Task: estimate the r2SCAN+D4 result for indium oxyfluoride (space group No. 14) (remark: doubtful).
Answer: formation enthalpy -2.31 eV/atom